First-principles data

Formula, Space group, System, Functional, Formation energy of the unrelaxed defect [eV], Change in net magnetisation [Bohr magnetons]
Ag2Si2Sr, I4/mmm, "neutral vacant Ag site, Ag-rich", DFT-r2SCAN, 1.27, 0.0